Calculated properties

| Formula | Space group | System | Method | Result |
|---|---|---|---|---|
| GeSi2O6 | C222, orthorhombic | biaxial ε_∥ = -0.5%, (001) plane | PET-MAD-S 1.6 (machine-learned potential) | total energy per atom referenced to zero strain 0.280 meV atom⁻¹; mean in-plane stress (negative in compression) -0.615 GPa |
| AlLaO3 | I4/mcm, tetragonal | -1.5% uniaxial strain parallel to [001] | PET-MAD-S 1.6 (machine-learned potential) | total energy per atom referenced to zero strain 1.985 meV atom⁻¹; tension-positive uniaxial stress -4.088 GPa |
| ordered W0.5Mo0.5O3 | P4mm, tetragonal | +1.6% strain along the [100] axis, no transverse cell relaxation | DFT-PBE | total energy per atom referenced to zero strain 3.378 meV atom⁻¹; tension-positive uniaxial stress 4.650 GPa |
| cuprite (Cu2O) | - | +1.5% uniaxial strain parallel to [110] | DFT-PBEsol | total energy per atom referenced to zero strain 0.063 meV atom⁻¹; tension-positive uniaxial stress 0.132 GPa |